Relaxed structures from a DFT study of the reaction Si4H10(g) → Si2H5* + Si2H5* (dissociative adsorption; the two halves go to facing atoms of two dimer rows) at whichever two nearby dimer atoms give the lowest path (bare Ge and bare Ge) on clean Ge(001)-2×1

They can include metastable forms and reference structures, such as a clean host or a free molecule. Learned potentials proposed many of the starting structures, and made any amorphous part.

A slab (Ge112H42Si4), relaxed in r2SCAN+rVV10 with the first 64 atoms held:
158
Lattice="16.001 0 0 0 16.001 0 0 0 27.5" pbc="T T F"
H 2 0.829 6
H 6 0.829 6
H 10.001 0.829 6
H 14.001 0.829 6
H 2 3.171 6
H 6 3.171 6
H 10.001 3.171 6
H 14.001 3.171 6
H 2 4.829 6
H 6 4.829 6
H 10.001 4.829 6
H 14.001 4.829 6
H 2 7.171 6
H 6 7.171 6
H 10.001 7.171 6
H 14.001 7.171 6
H 2 8.83 6
H 6 8.83 6
H 10.001 8.83 6
H 14.001 8.83 6
H 2 11.172 6
H 6 11.172 6
H 10.001 11.172 6
H 14.001 11.172 6
H 2 12.83 6
H 6 12.83 6
H 10.001 12.83 6
H 14.001 12.83 6
H 2 15.172 6
H 6 15.172 6
H 10.001 15.172 6
H 14.001 15.172 6
Ge 2 2 7
Ge 6 2 7
Ge 10.001 2 7
Ge 14.001 2 7
Ge 2 6 7
Ge 6 6 7
Ge 10.001 6 7
Ge 14.001 6 7
Ge 2 10.001 7
Ge 6 10.001 7
Ge 10.001 10.001 7
Ge 14.001 10.001 7
Ge 2 14.001 7
Ge 6 14.001 7
Ge 10.001 14.001 7
Ge 14.001 14.001 7
Ge 0 2 8.414
Ge 4 2 8.414
Ge 8.001 2 8.414
Ge 12.001 2 8.414
Ge 0 6 8.414
Ge 4 6 8.414
Ge 8.001 6 8.414
Ge 12.001 6 8.414
Ge 0 10.001 8.414
Ge 4 10.001 8.414
Ge 8.001 10.001 8.414
Ge 12.001 10.001 8.414
Ge 0 14.001 8.414
Ge 4 14.001 8.414
Ge 8.001 14.001 8.414
Ge 12.001 14.001 8.414
Ge 4.06 0 9.823
Ge 8.001 0.005 9.829
Ge 12.066 0 9.833
Ge 15.98 0 9.829
Ge 4.016 3.997 9.821
Ge 7.939 4.001 9.824
Ge 12.019 4.003 9.825
Ge 15.948 3.997 9.816
Ge 4.053 8 9.821
Ge 7.983 7.999 9.819
Ge 12.06 8.002 9.824
Ge 15.98 8.001 9.823
Ge 4.008 12.001 9.823
Ge 7.948 11.999 9.818
Ge 12.019 11.999 9.831
Ge 15.936 12.002 9.821
Ge 2.027 -0.001 11.144
Ge 1.975 3.993 11.142
Ge 9.97 4.004 11.149
Ge 2.021 8.002 11.142
Ge 10.022 8.033 11.141
Ge 1.964 12.002 11.142
Ge 9.965 12.024 11.149
Ge 10.04 15.997 11.167
Ge 6.036 0.003 11.317
Ge 5.972 3.988 11.329
Ge 13.985 3.981 11.317
Ge 6.027 7.993 11.318
Ge 14.025 8.022 11.334
Ge 5.976 12.003 11.309
Ge 13.982 12.014 11.336
Ge 14.03 15.972 11.35
Ge 2.007 1.998 12.537
Ge 10.009 2.016 12.55
Ge 2.004 5.995 12.518
Ge 10.012 6.03 12.513
Ge 1.998 9.999 12.527
Ge 10.053 10.019 12.526
Ge 1.999 14.002 12.529
Ge 10.064 14.004 12.555
Ge 14.047 5.991 12.748
Ge 6.006 1.99 12.796
Ge 14.021 1.987 12.789
Ge 5.98 5.992 12.781
Ge 5.978 10 12.763
Ge 13.999 10.019 12.804
Ge 6.003 14.001 12.767
Ge 13.97 13.987 12.845
Ge 11.946 1.814 14.142
Ge 3.921 1.858 14.136
Ge 0.101 2.116 14.137
Ge 8.097 2.101 14.138
Ge 8.077 5.813 14.103
Ge 0.106 5.863 14.111
Ge 11.958 5.999 14.056
Ge 3.899 6.123 14.127
Ge 3.898 9.859 14.099
Ge 8.085 10.092 14.066
Ge 0.099 10.153 14.129
Ge 11.904 10.17 14.123
Ge 0.096 13.848 14.141
Ge 8.101 13.931 14.086
Ge 3.914 14.131 14.086
Ge 11.877 13.924 14.195
Ge 9.058 -0.001 14.933
Ge 11.017 3.918 14.932
Ge 3.013 3.987 14.916
Ge 0.965 8.007 14.909
Ge 8.86 7.959 14.911
Ge 1.002 15.978 14.914
Ge 3.093 12 14.974
Ge 11.336 8.044 15.268
Ge 8.906 12.004 15.409
Ge 0.621 4.001 15.74
Ge 8.619 3.977 15.744
Ge 3.368 8.001 15.737
Ge 11.43 15.916 15.705
Ge 3.396 15.974 15.731
Ge 0.651 11.996 15.789
Ge 11.463 12.005 15.79
H 4.572 12.245 16.635
H 15.036 7.571 16.852
H 5.369 10.009 17.029
H 14.431 9.887 17.145
Si 5.475 11.406 17.521
Si 7.714 12.1 17.48
Si 11.967 7.951 17.561
Si 14.235 8.518 17.688
H 7.809 13.483 18.026
H 11.729 6.581 18.094
H 11.166 8.92 18.356
H 8.371 11.181 18.456
H 4.894 11.479 18.887
H 14.754 8.46 19.079

A slab (Ge112H42Si4), relaxed in r2SCAN+rVV10 with the first 64 atoms held:
158
Lattice="16.001 0 0 0 16.001 0 0 0 27.5" pbc="T T F"
H 2 0.829 6
H 6 0.829 6
H 10.001 0.829 6
H 14.001 0.829 6
H 2 3.171 6
H 6 3.171 6
H 10.001 3.171 6
H 14.001 3.171 6
H 2 4.829 6
H 6 4.829 6
H 10.001 4.829 6
H 14.001 4.829 6
H 2 7.171 6
H 6 7.171 6
H 10.001 7.171 6
H 14.001 7.171 6
H 2 8.83 6
H 6 8.83 6
H 10.001 8.83 6
H 14.001 8.83 6
H 2 11.172 6
H 6 11.172 6
H 10.001 11.172 6
H 14.001 11.172 6
H 2 12.83 6
H 6 12.83 6
H 10.001 12.83 6
H 14.001 12.83 6
H 2 15.172 6
H 6 15.172 6
H 10.001 15.172 6
H 14.001 15.172 6
Ge 2 2 7
Ge 6 2 7
Ge 10.001 2 7
Ge 14.001 2 7
Ge 2 6 7
Ge 6 6 7
Ge 10.001 6 7
Ge 14.001 6 7
Ge 2 10.001 7
Ge 6 10.001 7
Ge 10.001 10.001 7
Ge 14.001 10.001 7
Ge 2 14.001 7
Ge 6 14.001 7
Ge 10.001 14.001 7
Ge 14.001 14.001 7
Ge 0 2 8.414
Ge 4 2 8.414
Ge 8.001 2 8.414
Ge 12.001 2 8.414
Ge 0 6 8.414
Ge 4 6 8.414
Ge 8.001 6 8.414
Ge 12.001 6 8.414
Ge 0 10.001 8.414
Ge 4 10.001 8.414
Ge 8.001 10.001 8.414
Ge 12.001 10.001 8.414
Ge 0 14.001 8.414
Ge 4 14.001 8.414
Ge 8.001 14.001 8.414
Ge 12.001 14.001 8.414
Ge 4.052 0.001 9.822
Ge 7.975 0.002 9.818
Ge 15.979 0.002 9.822
Ge 4.017 4.002 9.832
Ge 7.945 4.001 9.832
Ge 12.008 3.998 9.829
Ge 15.935 4.001 9.825
Ge 4.059 7.998 9.821
Ge 7.989 7.998 9.822
Ge 12.061 7.998 9.822
Ge 15.985 8 9.826
Ge 4.014 12.002 9.823
Ge 7.958 12 9.82
Ge 12.037 12.006 9.81
Ge 15.942 12 9.823
Ge 12.049 15.998 9.83
Ge 2.022 0.003 11.144
Ge 1.965 4.004 11.146
Ge 2.032 8.001 11.146
Ge 10.029 7.975 11.143
Ge 1.972 12 11.148
Ge 10.002 11.987 11.122
Ge 10.003 15.998 11.149
Ge 9.972 4.004 11.169
Ge 6.022 0.014 11.324
Ge 14.024 0.004 11.329
Ge 5.978 4.015 11.343
Ge 13.966 4.007 11.331
Ge 6.025 7.984 11.32
Ge 14.029 7.999 11.327
Ge 5.985 11.998 11.312
Ge 13.98 11.999 11.33
Ge 1.996 2.001 12.535
Ge 1.994 6.003 12.54
Ge 2.005 10.001 12.541
Ge 10.083 9.993 12.482
Ge 1.992 14.004 12.532
Ge 10.035 13.979 12.505
Ge 10.004 1.987 12.553
Ge 9.974 5.995 12.561
Ge 5.995 2.008 12.799
Ge 13.997 2.005 12.79
Ge 6.021 6.01 12.825
Ge 13.975 6.004 12.795
Ge 5.984 9.999 12.759
Ge 13.99 9.995 12.788
Ge 5.963 14.001 12.767
Ge 13.996 14.008 12.782
Ge 8.137 9.903 13.968
Ge 3.905 1.879 14.132
Ge 11.918 1.892 14.145
Ge 0.081 2.133 14.129
Ge 0.069 5.872 14.124
Ge 3.913 6.137 14.132
Ge 11.896 6.173 14.144
Ge 3.921 9.866 14.143
Ge 11.904 9.86 14.116
Ge 0.077 10.127 14.119
Ge 0.077 13.874 14.127
Ge 3.897 14.136 14.135
Ge 8.069 14.051 14.087
Ge 11.893 14.105 14.084
Ge 8.076 2.186 14.151
Ge 8.121 5.947 14.156
Ge 0.977 0.003 14.917
Ge 9.08 0.113 14.945
Ge 3.007 4.011 14.917
Ge 11.004 4.034 14.912
Ge 0.967 7.999 14.916
Ge 3.011 11.996 14.917
Ge 8.949 11.955 15.023
Ge 8.857 7.997 15.336
Ge 11.452 11.993 15.273
Ge 3.371 0.009 15.748
Ge 0.616 4.006 15.739
Ge 8.624 4.052 15.738
Ge 0.615 11.996 15.733
Ge 11.457 15.978 15.727
Ge 3.358 7.997 15.751
Ge 11.398 8.032 15.785
H 8.277 11.636 16.845
H 14.211 9.684 17.081
H 6.193 8.548 17.161
Si 7.672 8.514 17.34
H 13.382 13.342 17.284
Si 12.383 12.251 17.463
Si 8.362 10.639 18.034
Si 13.513 10.342 18.217
H 9.794 10.67 18.419
H 7.997 7.625 18.49
H 11.383 12.721 18.459
H 12.576 9.378 18.844
H 7.549 11.321 19.075
H 14.529 10.751 19.224
